Relaxed structures from a DFT study of these cases:
- C on O's site with added H near the interface of amorphous SiO2 on β-Ga2O3(-201)
- C on O's site near the interface of amorphous SiO2 on β-Ga2O3(-201)

They can include metastable forms and reference structures, such as a clean host or a free molecule. Learned potentials proposed many of the starting structures, and made any amorphous part.

A periodic cell (CGa60HO155Si33, charge -1), relaxed in r2SCAN:
250
Lattice="10.5862 0 0 0.3246 10.5813 0 0 0 27.0751" pbc="T T T"
Ga 7.967 0.627 0.339
Ga 4.064 6.867 0.356
Ga 10.243 2.925 0.634
Ga 1.739 4.792 0.698
O 9.753 1.144 0.811
O 3.484 5.194 0.884
O 5.799 7.215 0.907
O 8.019 9.432 0.869
O 8.947 6.586 1.043
O 1.401 3.06 1.127
O 2.031 0.367 1.21
O 10.735 8.925 1.243
Ga 6.349 8.884 1.317
O 6.909 1.682 1.365
O 6.27 4.514 1.439
O 2.989 8.044 1.38
O 4.085 2.413 1.459
O 9.038 3.908 1.538
O 5.097 10.15 1.49
O 0.793 6.026 1.656
Ga 4.539 4.115 2.214
Ga 9.007 8.495 2.247
Ga 0.121 0.117 2.264
Ga 5.291 1.246 2.312
Ga 7.418 3.268 2.276
Ga 6.564 6.139 2.317
Ga 2.449 2.126 2.406
Ga 1.426 7.59 2.431
Ga 3.491 9.651 2.409
Ga 9.661 5.499 2.53
O 7.186 8.036 2.96
O 9.494 10.09 3.238
O 0.756 1.557 3.303
O 1.671 9.358 3.313
O 3.458 0.776 3.44
O 5.76 2.907 3.425
O 2.961 3.701 3.404
O 7.93 5.351 3.431
O 5.058 5.71 3.374
O 10.024 7.329 3.394
O 6.346 0.131 3.592
O 8.509 2.305 3.614
O 4.524 8.571 3.636
O 10.694 4.402 3.694
O 2.296 6.557 3.748
Ga 8.007 0.639 4.161
Ga 10.196 2.712 4.198
Ga 1.813 4.848 4.213
Ga 4.016 6.913 4.23
Ga 6.178 9.081 4.24
Ga 5.556 3.127 5.233
Ga 1.485 9.486 5.21
Ga 3.359 0.989 5.288
Ga 7.732 5.272 5.28
Ga 9.891 7.383 5.268
O 5.049 1.454 5.827
O 7.243 3.597 5.831
O 9.427 5.704 5.849
O 0.997 7.816 5.803
O 3.171 9.883 5.802
O 8.68 8.583 5.94
O 10.58 0.102 5.975
O 7.84 0.771 6.028
O 2.175 2.192 6.015
O 4.394 4.308 6.035
O 6.537 6.494 5.952
O 5.976 9.226 6.048
O 10.031 2.864 6.054
O 1.62 4.971 6.063
O 3.799 7.092 6.063
Ga 2.817 3.72 7.047
Ga 5.002 5.872 7.036
Ga 9.345 10.109 7.04
Ga 6.05 0.411 7.092
Ga 0.631 1.61 7.085
Ga 8.258 2.509 7.079
Ga 10.443 4.604 7.091
Ga 2.026 6.73 7.051
Ga 7.165 7.986 7.062
Ga 4.181 8.861 7.082
O 3.225 5.466 8.048
O 5.408 7.622 8.038
O 7.582 9.725 8.04
O 9.449 1.262 8.088
O 6.681 1.959 8.107
O 1.041 3.357 8.103
O 8.88 4.032 8.121
O 0.493 6.138 8.102
O 2.642 8.25 8.089
O 4.802 10.411 8.053
O 6.061 4.834 8.24
O 8.219 6.875 8.241
O 10.402 8.97 8.167
O 1.677 0.522 8.274
O 3.827 2.653 8.278
Ga 5.487 3.191 8.795
Ga 9.896 7.338 8.826
Ga 1.462 9.447 8.849
Ga 3.344 0.984 8.95
Ga 7.728 5.227 8.912
Ga 3.036 5.59 9.885
Ga 5.22 7.772 9.895
Ga 7.467 9.787 9.928
Ga 9.258 1.387 10.006
Ga 0.906 3.423 9.984
O 9.206 10.168 10.289
O 4.721 6.08 10.382
O 6.958 8.085 10.363
O 0.444 1.749 10.518
O 2.574 3.938 10.527
O 4.14 9 10.642
O 5.863 0.278 10.657
O 5.384 3.391 10.662
O 1.975 6.807 10.744
O 9.755 7.361 10.681
O 1.277 9.458 10.685
O 3.181 1.212 10.757
O 10.301 4.635 10.768
O 7.553 5.276 10.774
Ga 6.344 1.899 11.442
C 8.188 2.258 11.375
Ga 0.398 6.215 11.616
Ga 5.649 5.075 11.671
Ga 7.916 7.097 11.655
Ga 2.641 8.467 11.684
Ga 10.177 9.252 11.66
Ga 8.83 4.047 11.843
Ga 1.432 0.77 11.92
Ga 3.54 2.853 11.876
Ga 4.689 10.483 11.959
O 8.557 8.757 12.458
O 4.913 1.71 12.649
O 6.295 6.54 12.606
O 10.346 0.208 12.694
O 2.949 10.094 12.659
O 4.121 4.513 12.751
O 0.731 7.862 12.817
O 1.982 2.35 12.878
O 1.288 5.13 12.88
O 8.928 5.957 12.92
O 3.617 7.398 12.92
Ga 8.969 1.433 13.012
O 5.764 9.433 13.232
Ga 2.93 5.795 13.29
O 9.693 3.147 13.438
H 5.9 3.037 13.558
O 6.588 3.741 13.617
Ga 0.849 3.514 13.737
Ga 5.33 7.691 13.698
Ga 7.539 9.483 13.809
O 7.775 0.58 14.275
Si 8.522 6.544 14.452
Si 0.73 7.78 14.455
O 7.46 7.772 14.586
O 1.835 6.626 14.926
O 9.92 7.181 15.016
O 1.17 9.209 15.015
Si 7.034 3.93 15.213
O 7.966 5.256 15.274
O 4.805 7.219 15.36
O 1.043 4.064 15.455
O 7.757 2.588 15.681
O 9.616 0.295 15.762
O 5.659 4.135 16.047
Si 8.179 1.046 16.121
Si 1.657 5.402 16.057
Si 0.791 10.302 16.158
O 1.505 0.967 16.32
O 3.224 5.168 16.335
O 3.521 2.662 16.644
O 6.959 0.08 16.715
Si 4.918 7.905 16.78
Si 4.277 4.066 16.862
O 4.006 9.27 16.922
O 6.463 8.273 17.16
O 0.781 6.004 17.255
Si 2.338 1.854 17.394
O 0.818 9.405 17.494
O 8.776 1.537 17.632
Si 6.898 9.631 17.922
O 4.341 6.994 18.007
O 8.114 4.102 18.182
O 1.408 2.808 18.322
O 3.139 0.907 18.415
O 4.562 4.41 18.43
Si 3.967 9.967 18.398
Si 8.428 2.605 18.738
Si 10.774 6.214 18.743
O 9.16 6.385 18.802
O 5.554 9.995 18.83
O 8.169 9.405 18.919
Si 4.934 5.891 19.01
O 6.533 6.101 19.011
Si 1.18 9.069 19.021
Si 7.95 5.377 19.174
O 2.778 9.244 19.274
O 0.85 7.531 19.37
O 7.061 2.182 19.537
O 0.594 4.935 19.62
O 9.735 2.702 19.718
Si 0.638 3.322 19.659
O 10.696 9.993 19.857
Si 9.111 9.733 20.199
O 4.311 6.096 20.483
O 7.998 4.842 20.702
O 8.146 0.396 21
Si 6.965 1.491 20.998
O 1.389 2.991 21.041
O 5.507 0.821 21.262
O 9.144 8.514 21.279
O 3.317 10.251 21.749
Si 7.306 4.261 22.045
Si 4.398 5.585 22.018
O 7.313 2.639 22.094
Si 4.162 0.772 22.158
O 3.548 2.248 22.189
O 5.747 4.695 22.158
Si 2.335 3.291 22.309
O 3.04 4.746 22.337
O 0.886 8.756 22.583
Si 9.815 8.621 22.751
Si 2.169 9.746 22.842
O 4.493 6.833 23.041
O 8.22 4.849 23.237
O 1.194 0.551 23.326
O 9.241 9.974 23.467
O 9.29 7.307 23.552
O 4.607 0.448 23.68
O 1.448 3.079 23.681
O 3.079 9.162 24.041
Si 8.249 6.188 24.143
O 6.723 6.638 24.301
Si 0.885 1.722 24.369
Si 5.211 7.157 24.479
O 9.883 1.601 24.67
Si 4.402 9.886 24.672
Si 8.96 0.242 24.843
O 5.503 8.737 24.795
O 7.645 0.729 25.616
O 8.713 5.794 25.621
O 4.254 6.625 25.647
O 1.594 1.47 25.821
O 9.901 9.72 25.882
O 4.038 10.55 26.105
O 10.804 7.256 26.287
O 1.779 9.41 26.31
Si 2.215 0.214 26.656
O 10.711 4.656 26.697
Si 0.349 8.808 26.671
Si 9.785 6.064 26.771

A periodic cell (CGa60HO155Si33, charge -1), relaxed in r2SCAN:
250
Lattice="10.5862 0 0 0.3246 10.5813 0 0 0 27.0751" pbc="T T T"
Ga 7.965 0.605 0.35
Ga 4.068 6.85 0.331
Ga 10.235 2.906 0.642
Ga 1.735 4.773 0.698
O 9.75 1.123 0.825
O 3.485 5.176 0.865
O 5.796 7.192 0.915
O 8.017 9.409 0.884
O 1.397 3.038 1.123
O 8.953 6.569 1.059
O 2.039 0.345 1.213
Ga 6.347 8.859 1.333
O 10.737 8.906 1.256
O 6.909 1.654 1.388
O 2.996 8.014 1.389
O 4.083 2.391 1.47
O 6.265 4.492 1.454
O 5.095 10.126 1.508
O 9.033 3.887 1.554
O 0.802 5.992 1.685
Ga 4.531 4.096 2.22
Ga 0.118 0.092 2.272
Ga 5.284 1.224 2.329
Ga 7.412 3.248 2.292
Ga 6.556 6.117 2.333
Ga 9.008 8.464 2.256
Ga 2.443 2.101 2.408
Ga 1.439 7.559 2.441
Ga 3.491 9.623 2.42
Ga 9.662 5.472 2.544
O 7.181 8.011 2.975
O 9.489 10.065 3.25
O 0.753 1.532 3.311
O 1.672 9.327 3.328
O 5.753 2.882 3.444
O 2.952 3.684 3.403
O 7.926 5.329 3.447
O 5.049 5.685 3.386
O 10.023 7.302 3.413
O 3.449 0.753 3.455
O 6.332 0.101 3.608
O 8.508 2.287 3.626
O 10.693 4.377 3.718
O 4.518 8.542 3.659
O 2.287 6.542 3.79
Ga 7.993 0.622 4.148
Ga 10.196 2.686 4.214
Ga 1.814 4.822 4.236
Ga 4.016 6.882 4.26
Ga 6.172 9.05 4.262
Ga 1.501 9.439 5.224
Ga 3.353 0.956 5.306
Ga 5.547 3.098 5.256
Ga 7.73 5.241 5.299
Ga 9.898 7.333 5.283
O 5.046 1.418 5.837
O 7.241 3.563 5.84
O 3.181 9.842 5.824
O 9.43 5.658 5.868
O 0.981 7.795 5.867
O 0.006 0.054 5.998
O 7.833 0.741 6.021
O 2.179 2.161 6.048
O 6.537 6.452 5.988
O 8.689 8.532 5.976
O 10.032 2.824 6.072
O 4.389 4.277 6.063
O 1.63 4.934 6.09
O 3.806 7.048 6.095
O 5.983 9.182 6.075
Ga 9.332 10.084 6.975
Ga 6.038 0.387 7.111
Ga 0.634 1.584 7.114
Ga 8.243 2.485 7.093
Ga 2.826 3.684 7.1
Ga 10.445 4.558 7.114
Ga 5.01 5.819 7.088
Ga 2.047 6.671 7.074
Ga 7.16 7.937 7.106
Ga 4.195 8.816 7.112
O 9.44 1.221 8.093
O 6.679 1.924 8.123
O 1.04 3.329 8.141
O 8.881 3.988 8.15
O 3.232 5.428 8.105
O 0.499 6.102 8.112
O 5.403 7.566 8.082
O 2.638 8.205 8.096
O 7.582 9.702 8.06
O 4.803 10.375 8.078
O 1.684 0.479 8.278
O 3.849 2.616 8.314
O 6.072 4.772 8.283
O 8.231 6.818 8.259
O 10.337 8.993 8.298
Ga 5.501 3.141 8.901
Ga 9.904 7.255 8.859
Ga 1.508 9.405 8.865
Ga 3.344 0.956 8.977
Ga 7.73 5.178 8.972
H 9.661 9.68 9.405
Ga 7.35 9.79 9.938
Ga 9.229 1.462 9.989
Ga 0.876 3.428 10.045
Ga 3.063 5.539 9.969
Ga 5.218 7.66 9.967
O 9.212 10.121 10.206
O 6.964 8.059 10.331
O 0.419 1.724 10.497
O 4.75 5.978 10.487
O 2.56 3.892 10.579
O 4.134 8.937 10.642
O 5.834 0.301 10.7
O 5.369 3.343 10.749
O 9.764 7.368 10.702
O 1.25 9.414 10.682
O 3.129 1.169 10.772
O 10.241 4.593 10.836
O 7.57 5.277 10.818
O 1.946 6.756 10.782
C 8.162 2.189 11.382
Ga 6.31 1.906 11.633
Ga 0.341 6.16 11.677
Ga 7.901 7.108 11.674
Ga 2.631 8.417 11.684
Ga 10.22 9.174 11.766
Ga 1.431 0.755 11.908
Ga 5.72 4.981 11.897
Ga 3.534 2.836 11.956
Ga 8.666 4.01 11.974
Ga 4.644 10.465 11.979
O 8.495 8.848 12.38
O 6.274 6.63 12.596
O 10.349 0.181 12.677
O 4.821 1.627 12.701
O 2.908 10.044 12.654
O 1.941 2.323 12.897
O 4.099 4.482 12.854
O 1.278 5.117 12.928
O 8.986 6.075 12.942
O 3.587 7.38 12.95
O 0.703 7.876 12.858
Ga 8.988 1.408 13.006
O 6.893 3.99 13.234
O 5.729 9.448 13.244
Ga 2.918 5.778 13.352
O 9.683 3.116 13.461
Ga 5.291 7.718 13.707
Ga 0.831 3.5 13.77
Ga 7.503 9.501 13.799
O 7.767 0.58 14.237
Si 8.54 6.606 14.483
Si 0.725 7.833 14.505
O 7.479 7.83 14.596
Si 7.029 3.999 14.885
O 1.811 6.666 14.946
O 1.164 9.276 15.029
O 9.918 7.258 15.086
O 7.968 5.303 15.25
O 4.811 7.26 15.378
O 7.669 2.647 15.477
O 1.025 4.085 15.479
O 5.584 4.186 15.632
O 9.623 0.427 15.703
Si 8.139 1.146 16.017
Si 1.648 5.428 16.065
Si 0.774 10.404 16.142
O 1.513 1.047 16.306
O 3.228 5.217 16.277
O 3.552 2.72 16.557
O 6.969 0.144 16.672
Si 4.35 4.119 16.659
Si 4.927 7.967 16.785
O 4.016 9.332 16.904
O 6.473 8.34 17.154
Si 2.375 1.948 17.349
O 0.794 6.03 17.274
O 8.718 1.707 17.501
O 0.771 9.522 17.491
Si 6.914 9.71 17.891
O 4.35 7.055 18.012
O 8.062 4.203 18.189
O 4.782 4.468 18.198
O 1.466 2.909 18.299
O 3.181 1.005 18.372
Si 3.984 10.059 18.365
Si 8.405 2.695 18.682
Si 0.212 6.273 18.759
O 9.188 6.45 18.834
O 5.571 10.08 18.801
Si 4.984 5.908 18.939
O 8.187 9.489 18.894
Si 1.182 9.154 18.999
O 6.56 6.23 19.07
Si 7.959 5.463 19.198
O 2.778 9.354 19.236
O 0.885 7.606 19.341
O 7.081 2.202 19.519
O 9.744 2.762 19.623
Si 0.65 3.382 19.626
O 0.617 4.998 19.647
O 10.703 10.046 19.873
Si 9.117 9.774 20.192
O 4.291 5.963 20.402
O 8.012 4.891 20.715
O 8.152 0.421 21.013
Si 6.975 1.518 20.982
O 1.353 3.011 21.027
O 5.518 0.845 21.264
O 9.144 8.54 21.261
O 3.33 10.242 21.742
Si 7.317 4.279 22.041
Si 4.394 5.558 21.97
Si 4.162 0.784 22.142
O 3.525 2.249 22.138
O 7.332 2.66 22.078
O 5.753 4.693 22.155
Si 2.316 3.292 22.289
O 3.033 4.74 22.334
O 0.888 8.752 22.566
Si 9.816 8.627 22.733
Si 2.168 9.746 22.823
O 4.49 6.828 22.979
O 8.229 4.845 23.247
O 1.183 0.55 23.298
O 9.287 7.311 23.533
O 9.253 9.972 23.473
O 4.575 0.486 23.682
O 1.45 3.068 23.675
O 3.066 9.171 24.036
Si 8.247 6.196 24.132
O 6.716 6.633 24.272
Si 0.898 1.706 24.363
Si 5.203 7.161 24.421
O 9.901 1.585 24.698
O 5.509 8.744 24.709
Si 4.399 9.889 24.651
Si 8.972 0.228 24.854
O 7.654 0.715 25.628
O 8.701 5.822 25.622
O 4.259 6.65 25.615
O 1.629 1.438 25.805
O 9.903 9.698 25.893
O 4.057 10.504 26.113
O 0.228 7.236 26.307
O 1.785 9.386 26.322
Si 2.232 0.186 26.657
O 10.694 4.643 26.708
Si 0.354 8.79 26.682
Si 9.776 6.055 26.774

A periodic cell (CGa60HO155Si33, charge -1), relaxed in r2SCAN:
250
Lattice="10.5862 0 0 0.3246 10.5813 0 0 0 27.0751" pbc="T T T"
Ga 7.962 0.606 0.349
Ga 4.064 6.849 0.333
Ga 10.233 2.908 0.64
Ga 1.732 4.775 0.701
O 9.748 1.126 0.823
O 3.482 5.175 0.869
O 5.792 7.192 0.915
O 8.015 9.411 0.884
O 1.394 3.041 1.127
O 8.946 6.569 1.054
O 2.037 0.348 1.215
Ga 6.345 8.859 1.333
O 10.734 8.909 1.254
O 6.902 1.655 1.383
O 2.993 8.017 1.387
O 4.08 2.389 1.474
O 6.261 4.489 1.454
O 5.094 10.125 1.513
O 9.033 3.884 1.559
O 0.794 6.001 1.674
Ga 4.528 4.094 2.224
Ga 0.116 0.094 2.271
Ga 5.285 1.222 2.333
Ga 7.409 3.245 2.291
Ga 6.553 6.116 2.33
Ga 9.005 8.47 2.257
Ga 2.441 2.101 2.41
Ga 1.435 7.562 2.44
Ga 3.489 9.622 2.422
Ga 9.656 5.481 2.541
O 7.177 8.012 2.974
O 0.75 1.535 3.31
O 1.671 9.329 3.326
O 9.491 10.067 3.251
O 5.748 2.881 3.445
O 2.951 3.678 3.412
O 7.922 5.33 3.444
O 5.05 5.684 3.39
O 10.018 7.307 3.408
O 3.448 0.75 3.46
O 6.336 0.101 3.614
O 8.497 2.28 3.626
O 10.692 4.386 3.709
O 4.512 8.546 3.668
O 2.297 6.532 3.769
Ga 7.998 0.612 4.171
Ga 10.184 2.697 4.19
Ga 1.812 4.824 4.237
Ga 4.015 6.882 4.262
Ga 6.172 9.049 4.264
Ga 1.488 9.437 5.224
Ga 3.36 0.948 5.308
Ga 5.543 3.097 5.256
Ga 7.721 5.25 5.294
Ga 9.885 7.354 5.283
O 5.047 1.419 5.848
O 7.236 3.57 5.836
O 0.994 7.773 5.823
O 9.421 5.671 5.856
O 3.155 9.856 5.853
O 0.003 0.06 6.001
O 7.835 0.741 6.036
O 6.524 6.456 5.983
O 8.666 8.548 5.957
O 2.188 2.147 6.07
O 10.031 2.837 6.052
O 4.385 4.269 6.074
O 1.627 4.931 6.09
O 3.797 7.046 6.096
O 5.961 9.184 6.075
Ga 6.042 0.382 7.117
Ga 0.615 1.587 7.056
Ga 8.238 2.489 7.08
Ga 2.825 3.685 7.108
Ga 10.434 4.578 7.097
Ga 5.004 5.821 7.09
Ga 2.027 6.679 7.082
Ga 7.155 7.944 7.1
Ga 4.191 8.805 7.107
Ga 9.329 10.072 7.051
O 9.433 1.237 8.077
O 6.683 1.925 8.132
O 1.03 3.338 8.13
O 8.878 3.997 8.137
O 3.227 5.428 8.108
O 0.484 6.099 8.123
O 5.399 7.566 8.085
O 2.638 8.216 8.097
O 7.566 9.697 8.055
O 4.781 10.375 8.07
O 10.398 8.93 8.166
O 3.841 2.607 8.336
O 6.069 4.773 8.283
O 8.218 6.824 8.252
O 1.602 0.546 8.416
Ga 9.886 7.302 8.844
Ga 5.5 3.143 8.897
Ga 1.457 9.375 8.86
Ga 3.371 0.938 9.005
Ga 7.73 5.186 8.967
H 0.912 1.241 9.637
Ga 9.102 1.387 9.957
Ga 0.845 3.541 9.999
Ga 3.077 5.544 9.972
Ga 5.233 7.669 9.969
Ga 7.432 9.779 9.956
O 9.196 10.152 10.252
O 0.42 1.729 10.372
O 6.971 8.063 10.352
O 4.761 5.983 10.489
O 2.543 3.893 10.569
O 5.845 0.29 10.678
O 5.356 3.334 10.748
O 9.768 7.369 10.69
O 4.146 8.937 10.661
O 1.294 9.442 10.691
O 3.072 1.153 10.796
O 7.562 5.281 10.813
O 1.953 6.759 10.769
O 10.232 4.612 10.858
C 8.174 2.232 11.382
Ga 6.321 1.894 11.618
Ga 10.175 9.235 11.627
Ga 0.348 6.196 11.689
Ga 7.913 7.104 11.674
Ga 2.635 8.396 11.694
Ga 3.539 2.827 11.938
Ga 5.72 4.98 11.895
Ga 8.649 4.043 12.006
Ga 4.7 10.425 11.98
Ga 1.506 0.689 12.077
O 8.549 8.788 12.435
O 6.292 6.613 12.61
O 10.371 0.205 12.652
O 4.823 1.608 12.682
O 2.983 9.989 12.725
O 4.097 4.465 12.846
O 0.732 7.884 12.83
O 1.935 2.33 12.903
O 1.287 5.117 12.92
O 8.991 6.036 12.94
O 3.615 7.353 12.94
Ga 8.989 1.415 12.995
O 6.889 3.988 13.243
O 5.77 9.431 13.251
Ga 2.928 5.767 13.365
O 9.684 3.115 13.472
Ga 5.312 7.705 13.717
Ga 0.823 3.52 13.778
Ga 7.542 9.477 13.813
O 7.788 0.57 14.23
Si 8.548 6.589 14.481
Si 0.732 7.84 14.472
O 7.481 7.807 14.618
Si 7.029 3.993 14.892
O 1.82 6.675 14.939
O 1.16 9.282 15.012
O 9.931 7.249 15.057
O 7.984 5.286 15.255
O 4.808 7.258 15.383
O 7.66 2.635 15.476
O 1.024 4.101 15.484
O 5.585 4.189 15.64
O 9.629 0.424 15.716
Si 8.143 1.141 16.018
Si 1.65 5.446 16.064
Si 0.78 10.395 16.142
O 1.519 1.04 16.303
O 3.229 5.223 16.275
O 3.548 2.725 16.556
O 6.973 0.134 16.664
Si 4.348 4.123 16.662
Si 4.926 7.966 16.789
O 4.018 9.334 16.906
O 6.472 8.336 17.159
Si 2.375 1.946 17.348
O 0.798 6.049 17.273
O 8.711 1.706 17.504
O 0.786 9.505 17.485
Si 6.917 9.708 17.89
O 4.347 7.057 18.017
O 8.06 4.204 18.189
O 4.776 4.47 18.202
O 1.46 2.902 18.296
O 3.185 1.007 18.37
Si 3.988 10.061 18.367
Si 8.401 2.696 18.684
Si 0.214 6.277 18.761
O 9.189 6.451 18.835
O 5.575 10.083 18.8
Si 4.982 5.91 18.944
O 8.191 9.488 18.89
Si 1.188 9.152 19
O 6.559 6.23 19.072
Si 7.959 5.464 19.199
O 2.782 9.356 19.239
O 0.887 7.606 19.352
O 7.077 2.206 19.521
O 9.741 2.764 19.624
Si 0.648 3.38 19.624
O 0.619 4.996 19.639
O 10.705 10.05 19.864
Si 9.12 9.776 20.189
O 4.29 5.967 20.406
O 8.013 4.891 20.715
O 8.154 0.424 21.007
Si 6.975 1.518 20.983
O 1.354 3.011 21.025
O 5.519 0.844 21.268
O 9.148 8.544 21.257
O 3.33 10.241 21.744
Si 7.317 4.28 22.041
Si 4.393 5.558 21.973
Si 4.162 0.782 22.145
O 3.524 2.247 22.139
O 7.332 2.66 22.079
O 5.753 4.693 22.154
Si 2.314 3.291 22.288
O 3.032 4.739 22.334
O 0.887 8.753 22.566
Si 9.816 8.629 22.732
Si 2.169 9.746 22.826
O 4.489 6.827 22.983
O 8.229 4.846 23.247
O 1.185 0.551 23.301
O 9.285 7.314 23.529
O 9.251 9.975 23.47
O 4.574 0.485 23.685
O 1.448 3.068 23.674
O 3.066 9.169 24.039
Si 8.246 6.198 24.131
O 6.715 6.633 24.272
Si 0.898 1.708 24.364
Si 5.202 7.16 24.424
O 9.901 1.585 24.698
O 5.507 8.743 24.715
Si 4.398 9.889 24.654
Si 8.969 0.229 24.853
O 7.652 0.717 25.627
O 8.703 5.823 25.619
O 4.258 6.648 25.617
O 1.629 1.443 25.806
O 9.899 9.697 25.89
O 4.055 10.505 26.116
O 0.227 7.238 26.305
O 1.781 9.392 26.321
Si 2.23 0.19 26.659
O 10.691 4.642 26.706
Si 0.352 8.792 26.681
Si 9.776 6.057 26.774
